First-principles data

We ran HSE06 on Cd2Hg2SSeTe2 [Cmm2] and found that its calculated lowest direct band-gap energy E_dir is 0.583 eV.
We ran DD-RSH-CAM on chalcopyrite CGSe ([100] axis strained uniaxially by -1.6%) and found that its calculated lowest direct band-gap energy E_dir is 1.797 eV. In experiments on unstrained CuGaSe2 (chalcopyrite, I-42d), the band gap is 1.63 eV (298 K).